[transition-state theory on RPBE//r2SCAN+rVV10] amorphous SiO2 with 4.1 × 10¹⁴ Si-CH3 groups/cm², etch step (*O)2Si(CH3)2 + HF(g) + H2O(g) → (*O)2SiF(CH3) + CH4(g) + H2O(g) (HF replacing CH3, with H2O as the proton's relay), attack on the 1.85 Å bond of the Si with pre-reaction bonds to O (1.64, 1.65 Å) and C (1.84, 1.85 Å), in a cell of 1.45 nm² (remark: r2SCAN+rVV10 missed its lab check on barriers; may include the release of crowding strain; one patch of a glass that a learned potential made; one site of one small amorphous model): decadic logarithm of the barrier-crossing rate constant in s⁻¹ from the adsorbed state at 25 °C = -29.6, decadic logarithm of the barrier-crossing rate constant in s⁻¹ from the adsorbed state at 250 °C = -12.5, decadic logarithm of the barrier-crossing rate constant in s⁻¹ from the adsorbed state at 600 °C = -3.4
[PBEsol on HSE06 geometries] monoclinic ZrO2 (P2_1/c), Ca_Zr–N_O, +2 charge state, spin-1/2, at the O site with 3 Zr neighbors at an average distance of 2.09 Å, near-C1 symmetry: total net spin on calcium atoms = 0.00 electrons, total net spin on nitrogen atoms = 0.58 electrons, total net spin on oxygen atoms = 0.38 electrons, total net spin on zirconium atoms = 0.04 electrons
[HSE06 on r2SCAN geometries] amorphous ternary oxide containing gallium and zinc in a mole ratio of 2 to 1, Ga atom (bonded to 4 O; 2.91 Å from the defect) at an O vacancy with one H 3.0 Å away (charge -1; as H on metal; the missing O was bonded to 2 Ga and 2 Zn; the metals nearest to the vacant site are Ga at 1.1 Å, Ga at 1.7 Å, Zn at 2.5 Å, Ga at 3.2 Å and Zn at 3.4 Å) (remark: such values missed their lab check; a learned potential made the glass; metals trap two of the electrons; includes a lasting rearrangement of the glass): ⁷¹Ga quadrupole coupling C_Q (eQV_zz/h) = -10.8 MHz
[harmonic transition-state theory on rev-vdW-DF2] the reaction CH3CH2OH* → CH3CH2O* + H* on Ir(111) precovered with 2.9 CH2CHCH2 per nm², 1.03 nm² cell (remark: this method missed its lab check on clean surfaces' barriers; the layer rearranges into a higher form than its reference, and a lower one may exist): base-10 logarithm of the per-site reverse rate constant in s⁻¹ at 300 °C and unit coverages = 7.5
[optB88-vdW//rev-vdW-DF2] surface reaction SiH2Cl2(ads) → SiHCl2(ads) + H(ads) on Ni/Si-terminated NiSi(111) initially covered with CH2CHCH2 at 1.7 per nm², in-plane cell area 1.16 nm² (remark: not checked against measurements): reaction energy at infinite separation of the adsorbed species = -1.27 eV
[LDA] HfSe2-supported ZrSSe layer (S-Zr-Se bottom to top) under the AbC AcB → AbC BaC sliding transition, registry given bottom first, anions in caps, strained to a shared lattice constant a (remark: not checked against measurements; rough, as the gap is nearly or fully closed; the LDA lacks long-range dispersion): interlayer binding energy in AbC BaC stacking = 11.30 meV/Å²
[HSE06-D3(BJ) on r2SCAN+rVV10 geometries] AbbA BcA stacking of HfSSe (S-Hf-Se, bottom to top) on GaSe, registry given bottom first, anions in caps, strained to a shared lattice constant a (remark: not checked against measurements): electrostatic potential jump from the vacuum below to the vacuum above = -49.2 mV
[ωB97M-V//ωB97X-D3(BJ)] the product complex of the gas-phase protolysis Rh(EtCp)(CO)2 + CH3OH → Rh(CH3O)(CO)2 + EtCpH, singlet; EtCpH: 1-ethylcyclopentadiene (remark: not checked against measurements): H(298 K) − ΣH(free reactants, 298 K) = 71.4 kJ/mol
[DD-RSH-CAM] Zn3MgSe4 (P-43m), point defect Sn_Zn, chemically ordered alloy: charge-state transition level (2+/+) referenced to the VBM = 1.72 eV, charge-state transition level (2+/+) under the CBM = 1.65 eV, charge-state transition level (+/0) referenced to the VBM = 2.03 eV, donor ionization energy (+/0) = 1.34 eV
[r2SCAN-D4/SMD//B3LYP-D4] Ge–F bond-breaking reaction of Ge(OH)3-F with H3PO4 in water, 1 M etchant, 3 more waters treated explicitly, associative channel (remark: this method missed its lab check; the change with temperature is unreliable): decadic logarithm of the Eyring–Polanyi rate per bond in s⁻¹ at 80 °C with etchant at 1 mol dm⁻³ = 6.3
[PBEsol (partly with r2SCAN force constants) + T-matrix] zinc-blende GaAs (F-43m), Ag on Ga's site, charge -2 (remark: not checked against measurements; the defect's scattering is probably a little low; a charged defect's resonance can depend on the cell's size): ν_res, lowest resonant scattering frequency of phonons, sharp or broad, from phase shifts = 1.5 THz
[G0W0 from r2SCAN + r2SCAN relaxation energies] HfSiO4 (I41/amd), Se on O's site (remark: an unsure finite-size correction; the host's gap may be too narrow; not converged with the cell's size; not checked against measurements): charge-state transition level (4+/+) referenced to the VBM = 2.12 eV
[r2SCAN+rVV10] one Sr atom on suspended single-layer 1T-ZrS2 with a closest-spaced pair of V_S, one per face, initial adsorption site, periodic layer of 46 atoms per supercell (remark: the spin state depends on the k-mesh): HOMO energy relative to the vacuum level on the atom's side = -4.14 eV, absolute LUMO level on the vacuum scale, atom side = -3.93 eV
[PBEsol] wurtzite AlN co-doped with Ca (16.7% of cation sites) and Si (16.7% of cation sites), Al32Ca8Si8N48 SQS (one configuration), (0001) film strained biaxially by +2%, homogeneous +P to -P or reverse switching through the layered hexagonal structure (remark: not checked against measurements): ferroelectric switching barrier = 319.1 meV per formula unit, energy of the polarization-reversed state with respect to the starting state, for a fixed dopant arrangement = -5.7 meV per formula unit, spontaneous polarisation along c, taken as half the switched charge = 117.5 μC/cm2
[r²SCAN] β-Ga2O3 (C2/m), Rh on Ga's site, on the Ga site with 6 O neighbours at a mean 2.00 Å, net spin 2 μB at charge +2 and 1 μB at charge +1 (remark: one charge would lose its carrier to a band; such values missed their lab check): lattice relaxation energy in charge state +2, starting from the relaxed structure of charge state +1 = 0.51 eV, HR factor, q = +2, starting at the q = +1 geometry = 9.5, effective phonon energy ħΩ in charge state +2, along the +2/+1 configuration coordinate = 37 meV, lattice relaxation energy in charge state +1, starting from the relaxed structure of charge state +2 = 0.60 eV, HR factor, q = +1, starting at the q = +2 geometry = 11, effective phonon energy ħΩ in charge state +1, along the +2/+1 configuration coordinate = 41 meV
[r²SCAN] a-InGaZnO (In:Ga:Zn = 1:3:2), Zn atom (bonded to 4 O; 3.95 Å from the defect) at an O vacancy (charge 0; the missing O was bonded to 1 In, 2 Ga and 1 Zn; nearest metals In at 1.6 Å, Ga at 2.0 Å, Zn at 2.1 Å, Ga at 2.2 Å and Zn at 3.6 Å) (remark: not checked against measurements; a learned potential made the glass; with the core hole its sign may differ): initial-state zinc 1s core-electron binding energy minus its mean value in the film without defects = 0.56 eV, Zn 1s binding energy shift in the initial-state approximation, relative to the same atom without the defect = 0.17 eV